Relaxed structures from a DFT study of interstitial Cl inside the layer in free-standing monolayer ZrNCl (β)

They can include metastable forms and reference structures, such as a clean host or a free molecule. Learned potentials proposed many of the starting structures, and made any amorphous part.

A slab (Cl55N54Zr54, net moment 1 μB), relaxed in HSE06:
163
Lattice="16.2183 9.3637 0 -16.2183 9.3637 0 0 0 22" pbc="T T F"
Cl 3.634 2.1 7.578
Cl -0.016 2.224 7.615
Cl 1.888 17.63 7.64
Cl 5.407 5.211 7.726
Cl 9.036 5.216 7.73
Cl -7.17 8.295 7.744
Cl 3.594 8.339 7.743
Cl 7.201 8.345 7.736
Cl 14.311 8.268 7.739
Cl -8.992 11.435 7.731
Cl -5.377 11.433 7.74
Cl -9.029 5.214 7.766
Cl -5.389 5.175 7.77
Cl -1.82 5.165 7.776
Cl 1.792 5.21 7.752
Cl -10.79 8.339 7.773
Cl -3.575 8.294 7.751
Cl 0.004 8.319 7.754
Cl 10.811 8.333 7.767
Cl 12.635 11.42 7.784
Cl -1.776 11.46 7.756
Cl 1.797 11.487 7.77
Cl 5.38 11.484 7.76
Cl 9.011 11.457 7.757
Cl -3.589 14.568 7.768
Cl 0.005 14.62 7.799
Cl 3.559 14.623 7.816
Zr 1.762 1.093 9.189
Zr 3.604 4.134 9.534
Zr 7.255 4.189 9.523
Zr 1.804 7.281 9.544
Zr 5.4 7.295 9.527
Zr 9.005 7.296 9.546
Zr -7.165 10.386 9.541
Zr -3.581 10.394 9.547
Zr 7.193 10.417 9.549
Zr -10.764 10.459 9.507
Zr -5.393 13.522 9.549
Zr -3.591 4.121 9.594
Zr -0.043 4.175 9.568
Zr -8.993 7.285 9.566
Zr -5.386 7.259 9.559
Zr -1.804 7.28 9.562
Zr 12.601 7.275 9.58
Zr 14.441 10.344 9.573
Zr 0.011 10.416 9.558
Zr 3.588 10.431 9.556
Zr 10.799 10.408 9.565
Zr -1.798 13.528 9.567
Zr 5.393 13.542 9.577
Zr 9.006 13.524 9.562
Zr 1.781 13.582 9.608
Zr -0.035 16.741 9.579
Zr 3.591 16.65 9.616
N 0.03 0.057 9.684
N -5.406 3.124 10.017
N 1.713 3.154 9.996
N 5.476 3.182 9.964
N -7.193 6.232 10.004
N -3.591 6.202 10.018
N 3.612 6.223 9.97
N 10.804 6.246 10.005
N -10.83 6.259 10.028
N -0.005 6.254 10.008
N 7.203 6.26 9.977
N -8.939 9.348 9.991
N -5.365 9.34 9.991
N -12.619 9.352 10.012
N -1.778 9.359 9.999
N 1.801 9.366 9.994
N 5.388 9.384 9.984
N 8.995 9.37 9.994
N 12.597 9.35 10.046
N -7.184 12.476 9.981
N -3.6 12.474 9.996
N 0.014 12.508 10.02
N 3.577 12.521 10.024
N 7.192 12.495 10.006
N -1.798 15.614 10.048
N -1.781 3.03 10.072
N 1.741 15.704 10.092
N -12.723 10.687 10.425
N -3.59 4.128 11.741
N 3.616 4.179 11.672
N 7.231 4.178 11.689
N -8.998 7.261 11.718
N -5.388 7.255 11.712
N -1.799 7.294 11.715
N 1.804 7.29 11.696
N 5.402 7.292 11.679
N 9.001 7.291 11.697
N -10.616 10.371 11.725
N -7.13 10.41 11.698
N -3.588 10.397 11.702
N 0.012 10.408 11.71
N 3.599 10.432 11.705
N 7.18 10.415 11.701
N 10.767 10.399 11.714
N -5.399 13.512 11.701
N -1.805 13.502 11.714
N 5.4 13.524 11.726
N 9.012 13.52 11.715
N 1.782 13.596 11.75
N -0.021 4.177 11.757
N -12.594 7.301 11.776
N 12.579 7.272 11.761
Cl -14.782 10.156 11.855
N 14.459 10.257 11.87
N -0.121 16.773 11.871
Zr 1.814 3.292 12.117
Zr 3.619 6.272 12.116
Zr 7.206 6.252 12.129
Zr -5.362 9.343 12.147
Zr 1.811 9.373 12.143
Zr 5.391 9.376 12.135
Zr 8.966 9.365 12.146
Zr -10.757 12.483 12.088
Zr -7.188 12.482 12.137
Zr -3.608 12.462 12.149
Zr -1.81 3.074 12.201
Zr -7.193 6.227 12.156
Zr -3.59 6.227 12.162
Zr 10.778 6.223 12.156
Zr -0.01 6.273 12.155
Zr -8.881 9.337 12.155
Zr 12.515 9.345 12.161
Zr -12.365 9.388 12.192
Zr -1.79 9.37 12.151
Zr 0.004 12.484 12.168
Zr 3.59 12.51 12.168
Zr 7.202 12.486 12.157
Zr 10.798 12.479 12.166
Zr -1.868 15.542 12.161
Zr 5.422 15.594 12.177
Zr 1.778 15.669 12.222
Zr 15.736 9.098 12.971
Cl 3.562 2.063 13.872
Cl 1.834 5.213 13.948
Cl 5.397 5.182 13.913
Cl 3.607 8.325 13.943
Cl 7.18 8.319 13.945
Cl -5.402 5.186 13.964
Cl -1.803 5.201 13.975
Cl 9.003 5.204 13.95
Cl -10.76 8.342 14.002
Cl -7.158 8.308 13.974
Cl -3.586 8.318 13.962
Cl 0.016 8.325 13.956
Cl 10.735 8.323 13.963
Cl -5.383 11.436 13.955
Cl -1.794 11.435 13.963
Cl 5.395 11.446 13.957
Cl 8.985 11.439 13.964
Cl 12.57 11.419 13.988
Cl -8.966 11.465 13.951
Cl 1.801 11.456 13.962
Cl -3.635 14.512 13.967
Cl -0.044 14.557 13.981
Cl 3.601 14.572 13.988
Cl 7.214 14.56 13.974
Cl -0.077 2.128 14.168
Cl 1.755 17.595 14.215
Cl 14.059 8.135 14.422

A slab (Cl55N54Zr54, charge -1), relaxed in HSE06:
163
Lattice="16.2183 9.3637 0 -16.2183 9.3637 0 0 0 22" pbc="T T F"
Cl 0.372 2.661 7.632
Cl -13.728 8.355 7.633
Cl 13.661 7.888 7.684
Cl 3.857 2.227 7.878
Cl -8.986 5.192 8.074
Cl -5.394 5.185 8.077
Cl -1.813 5.232 8.053
Cl 8.992 5.192 8.1
Cl 5.446 5.254 8.075
Cl 1.911 5.366 8.054
Cl -10.616 8.336 8.054
Cl -7.161 8.314 8.085
Cl -3.598 8.322 8.087
Cl 0.003 8.349 8.074
Cl 7.175 8.337 8.108
Cl 10.61 8.344 8.121
Cl 3.619 8.369 8.085
Cl -5.411 11.409 8.108
Cl -1.809 11.428 8.09
Cl 8.992 11.447 8.091
Cl 12.652 11.394 8.101
Cl -8.945 11.453 8.075
Cl 1.793 11.464 8.077
Cl 5.408 11.45 8.087
Cl -3.687 14.38 8.121
Cl 3.625 14.541 8.053
Cl -0.025 14.624 8.101
Cl 16.03 9.255 8.303
Zr 1.898 1.096 9.256
Zr 0.033 4.151 9.784
Zr 3.636 4.192 9.837
Zr -12.607 7.317 9.784
Zr -10.77 10.417 9.837
Zr -3.58 4.137 9.867
Zr 7.226 4.172 9.894
Zr -8.985 7.284 9.872
Zr -5.39 7.269 9.893
Zr -1.789 7.274 9.879
Zr 1.816 7.305 9.872
Zr 5.41 7.304 9.905
Zr 8.992 7.285 9.921
Zr 12.598 7.274 9.867
Zr -7.188 10.397 9.905
Zr -3.602 10.386 9.915
Zr -0.003 10.415 9.892
Zr 3.6 10.425 9.893
Zr 7.193 10.415 9.915
Zr 10.774 10.397 9.9
Zr -5.414 13.509 9.921
Zr -1.827 13.496 9.9
Zr 5.405 13.541 9.879
Zr 9.019 13.517 9.892
Zr 1.793 13.559 9.867
Zr 14.373 10.316 9.977
Zr -0.098 16.654 9.976
N 1.869 3.067 10.195
N -12.628 9.449 10.195
N -1.762 3.095 10.271
N 5.426 3.133 10.301
N -7.192 6.231 10.332
N -3.591 6.231 10.323
N 0.022 6.232 10.292
N -10.811 6.267 10.292
N 3.62 6.265 10.334
N -8.983 9.366 10.334
N -1.792 9.354 10.342
N 1.8 9.383 10.332
N 12.561 9.372 10.338
N -0.002 12.497 10.329
N 3.601 12.502 10.323
N 7.204 12.498 10.342
N 10.822 12.477 10.329
N -1.822 15.557 10.338
N 1.8 15.654 10.271
N 7.193 6.244 10.359
N 10.78 6.224 10.351
N -5.399 9.344 10.358
N 5.393 9.38 10.358
N 8.965 9.371 10.379
N -3.621 12.442 10.378
N -7.214 12.472 10.359
N 0.727 0.421 10.791
N 1.571 0.907 11.908
N -3.583 4.139 12.013
N 0.063 4.139 11.96
N -7.2 4.158 12.044
N 3.589 4.156 11.983
N 7.196 4.155 12.05
N -12.603 7.349 11.961
N -9.003 7.28 12.026
N -5.39 7.259 12.047
N -1.779 7.265 12.027
N 1.803 7.291 12.026
N -10.825 10.394 11.983
N 0.001 10.413 12.044
N 3.591 10.431 12.047
N 1.793 13.555 12.013
N 5.403 13.554 12.027
N -1.843 1.066 12.075
N 12.555 7.249 12.079
N 5.399 7.295 12.064
N 8.983 7.29 12.077
N -7.202 10.393 12.064
N -3.6 10.369 12.072
N 7.18 10.425 12.072
N 10.793 10.397 12.059
N -5.414 13.498 12.077
N -1.818 13.512 12.058
N 0.002 16.599 12.075
Zr 1.784 3.087 12.337
Zr -12.654 9.365 12.337
Zr -1.775 3.126 12.432
Zr 5.392 3.113 12.437
Zr 0.024 6.223 12.442
Zr -10.817 6.273 12.442
Zr 1.819 15.627 12.431
Zr -7.199 6.232 12.482
Zr -3.582 6.221 12.467
Zr 3.596 6.24 12.471
Zr 7.192 6.241 12.504
Zr 10.785 6.227 12.502
Zr -5.401 9.339 12.504
Zr -1.79 9.349 12.49
Zr 12.587 9.326 12.487
Zr -9.017 9.358 12.471
Zr 1.798 9.377 12.482
Zr 5.387 9.38 12.504
Zr 8.986 9.371 12.514
Zr -7.218 12.472 12.504
Zr -3.61 12.46 12.514
Zr -0.006 12.502 12.48
Zr 3.596 12.515 12.467
Zr 7.202 12.503 12.49
Zr 10.824 12.471 12.48
Zr -1.849 15.602 12.486
Zr 16.076 9.282 12.659
Cl 3.456 1.996 14.144
Cl 1.804 5.173 14.243
Cl -10.836 8.339 14.243
Cl -3.606 2.084 14.286
Cl -0.003 2.092 14.287
Cl -9.016 5.218 14.282
Cl -5.378 5.183 14.284
Cl -1.753 5.172 14.252
Cl 5.357 5.162 14.283
Cl 8.974 5.181 14.322
Cl -7.212 8.3 14.296
Cl -3.582 8.28 14.299
Cl 0.011 8.31 14.282
Cl 3.582 8.331 14.296
Cl 7.177 8.331 14.322
Cl 10.784 8.326 14.32
Cl -9.069 11.422 14.283
Cl -5.415 11.414 14.322
Cl -1.793 11.427 14.307
Cl 1.799 11.479 14.284
Cl 5.379 11.485 14.299
Cl 9 11.462 14.307
Cl -3.616 14.54 14.319
Cl 0.001 14.562 14.286
Cl 3.603 14.623 14.252
Cl 1.81 17.68 14.287
Cl 14.328 8.273 14.368

A slab (Cl55N54Zr54, charge +2, net moment 1 μB), relaxed in r2SCAN+rVV10:
163
Lattice="16.2167 9.3627 0 -16.2167 9.3627 0 0 0 22" pbc="T T F"
Cl 3.652 2.122 7.588
Cl -0.068 2.24 7.591
Cl 1.891 17.618 7.628
Cl 14.308 8.269 7.749
Cl -9.023 5.215 7.789
Cl -5.392 5.178 7.794
Cl -1.827 5.176 7.796
Cl 1.786 5.202 7.775
Cl 5.411 5.195 7.763
Cl -7.178 8.302 7.777
Cl -3.582 8.301 7.78
Cl 0.001 8.321 7.777
Cl 3.595 8.327 7.77
Cl 7.203 8.332 7.767
Cl 10.812 8.33 7.793
Cl -10.807 8.351 7.784
Cl -8.971 11.433 7.757
Cl -5.374 11.437 7.77
Cl 9.01 11.449 7.782
Cl 12.62 11.422 7.796
Cl -1.778 11.462 7.783
Cl 1.797 11.483 7.791
Cl 5.385 11.471 7.779
Cl -7.181 14.575 7.765
Cl -3.586 14.571 7.796
Cl 0.009 14.618 7.812
Cl 3.568 14.607 7.812
Zr 1.66 1.104 9.105
Zr 3.599 4.126 9.543
Zr 7.254 4.189 9.549
Zr 5.399 7.283 9.543
Zr -10.687 10.449 9.513
Zr -3.6 4.13 9.599
Zr -0.05 4.187 9.574
Zr -8.984 7.278 9.579
Zr -5.384 7.261 9.574
Zr -1.805 7.287 9.571
Zr 1.803 7.281 9.554
Zr 9.008 7.292 9.563
Zr 12.6 7.277 9.59
Zr -7.141 10.395 9.56
Zr -3.577 10.4 9.563
Zr 0.012 10.411 9.568
Zr 3.592 10.421 9.563
Zr 7.192 10.406 9.56
Zr 10.791 10.404 9.576
Zr 14.408 10.353 9.561
Zr -5.388 13.523 9.567
Zr -1.794 13.529 9.578
Zr 5.401 13.52 9.576
Zr 9.008 13.52 9.572
Zr 1.781 13.567 9.608
Zr 3.603 16.613 9.567
Zr -0.036 16.724 9.571
N 0.012 0.06 9.685
N 1.7 3.134 10.015
N -7.198 6.233 10.036
N -3.59 6.207 10.049
N 3.603 6.206 10.001
N 10.811 6.244 10.041
N -0.007 6.254 10.035
N 7.207 6.256 10.017
N -12.625 9.316 10.024
N -5.361 9.339 10.03
N -8.927 9.354 10.03
N -1.781 9.365 10.031
N 1.805 9.364 10.022
N 5.388 9.369 10.016
N 8.992 9.367 10.029
N -10.742 12.515 10.008
N -7.184 12.479 10.022
N -3.59 12.482 10.033
N 0.013 12.502 10.048
N 3.576 12.517 10.045
N 7.2 12.487 10.033
N 10.812 12.48 10.047
N 5.39 15.608 10.041
N -1.792 3.032 10.09
N 12.6 9.36 10.075
N -1.789 15.623 10.073
N 1.759 15.7 10.1
N -12.731 10.608 10.256
N 3.599 4.15 11.703
N -8.998 7.264 11.746
N -5.389 7.263 11.746
N -1.808 7.293 11.745
N 1.812 7.284 11.724
N 5.398 7.288 11.713
N 8.999 7.283 11.734
N -7.137 10.407 11.738
N -3.58 10.4 11.739
N 0.014 10.417 11.739
N 3.596 10.427 11.732
N 7.187 10.405 11.733
N 10.772 10.404 11.747
N -8.985 13.531 11.731
N -5.395 13.523 11.739
N -1.802 13.51 11.747
N 5.404 13.524 11.745
N 9.007 13.515 11.744
N -3.582 4.123 11.767
N -0.033 4.195 11.773
N -12.585 7.329 11.788
N 12.599 7.274 11.786
Cl -14.705 10.147 11.819
N -10.674 10.349 11.765
N 1.791 13.599 11.769
N 14.471 10.241 11.889
N -0.101 16.806 11.881
Zr -1.809 3.081 12.236
Zr 1.785 3.29 12.167
Zr -7.188 6.224 12.206
Zr -3.593 6.227 12.212
Zr 7.203 6.249 12.186
Zr 10.783 6.228 12.21
Zr -0.015 6.286 12.203
Zr 3.617 6.263 12.164
Zr -8.883 9.341 12.206
Zr -5.358 9.347 12.204
Zr 12.517 9.344 12.211
Zr -1.786 9.372 12.204
Zr 1.809 9.371 12.19
Zr 5.389 9.371 12.185
Zr 8.97 9.359 12.2
Zr -10.761 12.486 12.153
Zr -7.181 12.485 12.195
Zr -3.604 12.466 12.204
Zr 0.007 12.487 12.213
Zr 3.592 12.502 12.206
Zr 7.204 12.475 12.203
Zr 10.796 12.481 12.215
Zr -1.854 15.551 12.208
Zr 5.435 15.575 12.207
Zr 1.774 15.666 12.246
Zr -12.337 9.315 12.358
Zr 15.778 9.132 12.995
Cl 3.566 2.058 13.933
Cl -5.4 5.184 14
Cl -1.801 5.195 14.005
Cl 1.826 5.214 13.978
Cl 5.387 5.173 13.954
Cl 9.002 5.2 13.991
Cl -7.168 8.307 14.008
Cl -3.585 8.317 13.999
Cl 0.016 8.329 13.993
Cl 3.605 8.322 13.975
Cl 7.179 8.316 13.982
Cl 10.749 8.321 14.003
Cl -8.983 11.449 13.984
Cl -5.385 11.438 13.997
Cl -1.787 11.445 13.998
Cl 8.989 11.437 13.998
Cl 12.593 11.414 14.013
Cl 1.806 11.466 13.991
Cl 5.393 11.451 13.988
Cl -3.624 14.523 14.003
Cl -0.023 14.586 14.008
Cl 3.605 14.598 13.996
Cl 7.209 14.558 14.001
Cl -10.746 8.311 14.082
Cl -0.005 2.156 14.153
Cl 1.847 17.623 14.216
Cl 14.092 8.138 14.412

A slab (Cl55N54Zr54, charge +2, net moment 1 μB), relaxed in rev-vdW-DF2:
163
Lattice="16.242 9.3773 0 -16.242 9.3773 0 0 0 22" pbc="T T F"
Cl 3.661 2.117 7.587
Cl -0.063 2.241 7.581
Cl 1.892 17.646 7.616
Cl 5.419 5.204 7.748
Cl 14.328 8.28 7.737
Cl -8.986 11.451 7.743
Cl -9.04 5.224 7.775
Cl -5.4 5.185 7.78
Cl -1.83 5.182 7.783
Cl 1.789 5.209 7.762
Cl -7.189 8.314 7.763
Cl -3.587 8.312 7.767
Cl 0.001 8.333 7.764
Cl 3.599 8.341 7.757
Cl 7.212 8.346 7.754
Cl 10.826 8.342 7.78
Cl -10.824 8.364 7.769
Cl 12.638 11.439 7.783
Cl -5.383 11.454 7.757
Cl -1.782 11.479 7.77
Cl 1.798 11.501 7.778
Cl 5.391 11.491 7.765
Cl 9.022 11.468 7.769
Cl -7.193 14.598 7.752
Cl -3.594 14.593 7.783
Cl 0.006 14.639 7.798
Cl 3.572 14.63 7.797
Zr 1.665 1.104 9.108
Zr 3.604 4.136 9.532
Zr 7.264 4.196 9.538
Zr 1.805 7.293 9.544
Zr 5.407 7.296 9.533
Zr -7.153 10.41 9.549
Zr -10.706 10.464 9.501
Zr -3.605 4.135 9.589
Zr -0.05 4.191 9.563
Zr -8.998 7.288 9.568
Zr -5.393 7.271 9.563
Zr -1.808 7.296 9.561
Zr 9.02 7.303 9.552
Zr 12.617 7.287 9.58
Zr -3.584 10.414 9.553
Zr 0.011 10.427 9.557
Zr 3.596 10.439 9.553
Zr 7.201 10.424 9.55
Zr 10.806 10.42 9.566
Zr 14.427 10.367 9.551
Zr -5.398 13.543 9.557
Zr -1.799 13.547 9.568
Zr 5.407 13.544 9.565
Zr 9.021 13.541 9.561
Zr 1.782 13.589 9.597
Zr 3.605 16.642 9.553
Zr -0.04 16.747 9.56
N 0.009 0.057 9.676
N 1.706 3.138 10.003
N -7.209 6.243 10.023
N -3.595 6.215 10.037
N 3.608 6.218 9.988
N -0.006 6.262 10.023
N 7.217 6.267 10.005
N 10.825 6.253 10.029
N -12.648 9.332 10.013
N -8.941 9.367 10.018
N -5.37 9.352 10.017
N -1.784 9.377 10.019
N 1.807 9.379 10.01
N 5.395 9.385 10.004
N 9.003 9.382 10.017
N -10.762 12.537 9.994
N -7.197 12.497 10.01
N -3.598 12.5 10.021
N 0.012 12.521 10.036
N 3.58 12.538 10.032
N 7.209 12.509 10.021
N 10.828 12.499 10.035
N 5.396 15.635 10.027
N -1.796 3.036 10.078
N 12.615 9.373 10.063
N -1.796 15.644 10.062
N 1.758 15.724 10.086
N -12.748 10.626 10.28
N 3.607 4.158 11.696
N -9.012 7.273 11.738
N -5.398 7.273 11.738
N -1.811 7.301 11.738
N 1.813 7.296 11.716
N 5.405 7.301 11.706
N 9.012 7.294 11.727
N -7.148 10.423 11.73
N -3.586 10.414 11.731
N 0.013 10.432 11.732
N 3.6 10.445 11.725
N 7.196 10.423 11.725
N 10.786 10.421 11.74
N -5.404 13.543 11.731
N -1.806 13.528 11.74
N 5.409 13.548 11.738
N 9.02 13.536 11.737
N -9 13.553 11.722
N -3.587 4.127 11.76
N -0.033 4.198 11.764
N -12.611 7.34 11.779
N 12.617 7.285 11.779
Cl -14.745 10.155 11.808
N -10.684 10.369 11.755
N 1.791 13.622 11.762
N 14.493 10.253 11.879
N -0.106 16.834 11.871
Zr -10.778 12.506 12.143
Zr -1.812 3.082 12.226
Zr 1.791 3.289 12.155
Zr -7.2 6.234 12.197
Zr -3.599 6.235 12.203
Zr 10.798 6.237 12.201
Zr -0.014 6.293 12.194
Zr 3.622 6.273 12.156
Zr 7.213 6.26 12.177
Zr -8.897 9.353 12.196
Zr -5.367 9.36 12.195
Zr -1.79 9.385 12.195
Zr 1.811 9.386 12.181
Zr 5.396 9.388 12.176
Zr 8.981 9.375 12.191
Zr 12.534 9.358 12.201
Zr -7.193 12.503 12.186
Zr -3.612 12.484 12.195
Zr 0.006 12.505 12.205
Zr 3.595 12.523 12.197
Zr 7.212 12.497 12.195
Zr 10.812 12.5 12.206
Zr -1.859 15.573 12.199
Zr 5.439 15.604 12.197
Zr 1.772 15.692 12.236
Zr -12.363 9.341 12.342
Zr 15.791 9.139 13.004
Cl 3.568 2.062 13.926
Cl 5.395 5.182 13.948
Cl -5.409 5.191 13.994
Cl -1.803 5.2 13.998
Cl 1.829 5.221 13.97
Cl 9.014 5.208 13.984
Cl -7.178 8.318 14.003
Cl -3.59 8.328 13.993
Cl 0.016 8.341 13.987
Cl 3.609 8.337 13.969
Cl 7.188 8.33 13.976
Cl 10.763 8.334 13.997
Cl 12.612 11.43 14.006
Cl -8.997 11.466 13.977
Cl -5.394 11.454 13.99
Cl -1.792 11.461 13.992
Cl 1.807 11.485 13.985
Cl 5.399 11.472 13.982
Cl 9.001 11.456 13.992
Cl -3.631 14.543 13.997
Cl -0.026 14.609 14.001
Cl 3.607 14.626 13.989
Cl 7.218 14.582 13.994
Cl -0.006 2.158 14.147
Cl -10.765 8.328 14.071
Cl 1.847 17.651 14.208
Cl 14.102 8.143 14.419

A slab (Cl55N54Zr54, charge +1), relaxed in rev-vdW-DF2:
163
Lattice="16.242 9.3773 0 -16.242 9.3773 0 0 0 22" pbc="T T F"
Cl -0.04 2.225 7.598
Cl -12.592 11.482 7.566
Cl 1.888 17.645 7.63
Cl 1.789 5.215 7.736
Cl 5.419 5.219 7.714
Cl -7.183 8.309 7.74
Cl -3.584 8.307 7.744
Cl 0.001 8.331 7.742
Cl 14.329 8.281 7.719
Cl 3.598 8.35 7.733
Cl 7.213 8.357 7.728
Cl -8.996 11.452 7.723
Cl -5.382 11.451 7.731
Cl -1.78 11.475 7.748
Cl 5.388 11.501 7.75
Cl 9.022 11.473 7.749
Cl -7.185 14.604 7.72
Cl -9.042 5.223 7.76
Cl -5.399 5.182 7.76
Cl -1.831 5.177 7.762
Cl 10.828 8.347 7.756
Cl -10.812 8.352 7.767
Cl 12.641 11.44 7.765
Cl 1.799 11.504 7.761
Cl -3.593 14.592 7.759
Cl 0.002 14.635 7.78
Cl 3.567 14.644 7.806
Zr 1.761 1.099 9.163
Zr 3.611 4.129 9.516
Zr -0.052 4.181 9.547
Zr 7.271 4.198 9.508
Zr -5.395 7.268 9.547
Zr -1.807 7.291 9.545
Zr 1.806 7.289 9.526
Zr 5.406 7.3 9.511
Zr 9.021 7.308 9.531
Zr -7.173 10.404 9.53
Zr -3.588 10.41 9.534
Zr 0.012 10.428 9.542
Zr 3.595 10.446 9.541
Zr 7.199 10.433 9.534
Zr 10.813 10.423 9.549
Zr 14.459 10.36 9.54
Zr -10.773 10.474 9.496
Zr -5.398 13.541 9.535
Zr 9.018 13.546 9.548
Zr -0.034 16.762 9.548
Zr -3.6 4.128 9.577
Zr -12.648 7.306 9.6
Zr -9.009 7.298 9.556
Zr 12.621 7.289 9.564
Zr -1.796 13.549 9.552
Zr 1.783 13.603 9.593
Zr 5.398 13.563 9.564
N 0.03 0.055 9.667
N 1.707 3.161 9.982
N 5.493 3.189 9.959
N -7.207 6.243 10.006
N -3.594 6.211 10.018
N 3.611 6.226 9.964
N -10.849 6.268 10.027
N -0.007 6.257 10.004
N 7.219 6.274 9.976
N 10.825 6.254 10.005
N -5.372 9.349 9.993
N -12.647 9.381 10.015
N -8.951 9.366 9.994
N -1.784 9.374 9.999
N 1.807 9.378 9.991
N 5.394 9.391 9.983
N 9.004 9.388 9.994
N 12.621 9.374 10.044
N -7.192 12.497 9.983
N -3.597 12.496 9.997
N 0.013 12.52 10.019
N 3.577 12.541 10.023
N 7.205 12.516 10.006
N 10.828 12.501 10.017
N -1.801 15.642 10.045
N -1.796 3.029 10.068
N 1.74 15.726 10.086
N -12.744 10.729 10.432
N -3.585 4.124 11.748
N 3.614 4.175 11.673
N -9.007 7.268 11.727
N -5.395 7.271 11.721
N -1.809 7.296 11.721
N 1.812 7.294 11.698
N 5.408 7.305 11.684
N 9.012 7.298 11.704
N -10.633 10.389 11.736
N -7.142 10.424 11.708
N -3.585 10.411 11.711
N 0.012 10.429 11.716
N 3.598 10.444 11.711
N 7.195 10.427 11.708
N 10.784 10.423 11.721
N -5.403 13.543 11.709
N -1.808 13.521 11.722
N 9.019 13.536 11.724
N -8.991 13.559 11.696
N 5.404 13.55 11.734
N -0.027 4.185 11.753
N -12.624 7.312 11.78
N 12.613 7.284 11.764
Cl -14.82 10.154 11.833
N 1.789 13.618 11.756
N 14.488 10.246 11.881
N -0.124 16.832 11.878
Zr 1.817 3.272 12.121
Zr 3.624 6.274 12.132
Zr 7.213 6.259 12.148
Zr -10.775 12.502 12.103
Zr -1.805 3.071 12.215
Zr -10.817 6.245 12.197
Zr -7.203 6.235 12.178
Zr -3.598 6.231 12.183
Zr 10.796 6.237 12.176
Zr -0.01 6.279 12.172
Zr -8.895 9.349 12.18
Zr -12.394 9.403 12.22
Zr -5.369 9.358 12.17
Zr -1.789 9.38 12.172
Zr 1.811 9.383 12.161
Zr 5.396 9.389 12.155
Zr 8.98 9.378 12.167
Zr 12.534 9.358 12.178
Zr -7.195 12.501 12.159
Zr -3.613 12.48 12.171
Zr 0.007 12.505 12.188
Zr 3.593 12.528 12.187
Zr 7.207 12.504 12.178
Zr 10.812 12.501 12.188
Zr -1.863 15.569 12.179
Zr 1.775 15.7 12.234
Zr 15.767 9.118 13.034
Cl 3.564 2.07 13.889
Cl 1.834 5.212 13.95
Cl 5.402 5.186 13.926
Cl -5.406 5.191 13.982
Cl -1.803 5.202 13.986
Cl 9.017 5.212 13.965
Cl -7.163 8.317 13.993
Cl -3.587 8.327 13.977
Cl 0.016 8.335 13.971
Cl 3.611 8.334 13.955
Cl 7.189 8.33 13.958
Cl 10.753 8.335 13.979
Cl -10.773 8.351 14.018
Cl 12.598 11.43 13.996
Cl -8.981 11.482 13.965
Cl -5.389 11.454 13.973
Cl -1.795 11.454 13.977
Cl 1.802 11.471 13.976
Cl 5.401 11.461 13.972
Cl 8.999 11.454 13.978
Cl -3.638 14.535 13.98
Cl -0.04 14.592 13.995
Cl 3.602 14.596 13.999
Cl 7.224 14.579 13.988
Cl -0.047 2.153 14.17
Cl 1.805 17.643 14.218
Cl 14.061 8.126 14.434
